Mo4W4V [#69], (133) face by DFT-r2SCAN → surface energy 3.3 J/m2
Cs2Te2S [#4], (101) face by r2SCAN+rVV10 → surface energy 0.3 J/m2
Cu3CsO2 [#164], temperature: 300 by Boltzmann equation in PET-MAD, on a structure that the potential relaxed and DFT didn't → mean lattice thermal conductivity at 300 K by the Boltzmann equation in a learned potential 1.19 W/(m K), lattice thermal conductivity in its best direction at 300 K by the Boltzmann equation in a learned potential 1.49 W/(m K), lattice thermal conductivity in its worst direction at 300 K by the Boltzmann equation in a learned potential 0.58 W/(m K), ratio of the best direction's lattice thermal conductivity to the worst's at 300 K by the Boltzmann equation in a learned potential 2.58, mean lattice thermal conductivity with one isotope of each element at 300 K by the Boltzmann equation in a learned potential 1.20 W/(m K), mean width of the phonons, as a share of their frequency, at 300 K by the Boltzmann equation in a learned potential 3.93 %
cubic SnP by DFT-r2SCAN → volume 21 Å³/atom
CuHfSi [#62], (001) face by DFT-PBEsol → work function 4.6 eV
Cu3Ni5Mn2Gd2 [#36] by DFT-r2SCAN → formation energy -0.3 eV/atom
SnCa2GeTe4 [#6] by DFT-HSE06 → calculated least direct gap 1.05 eV
InRu4Sc3 [#229] by DFT-r2SCAN (remark: the magnetic order is undecided) → largest atomic moment 0.24 μB, magnetisation 0.07 T, size of the spin polarisation at Fermi level 32 %, lead of parallel spins over the best other order 1 meV per magnetic atom